First-principles data

Formula, Space group, Method, Total-energy difference E − E_P1 [meV per atom]
quartz (silicon dioxide), P3221, GGA-PBEsol, -34.14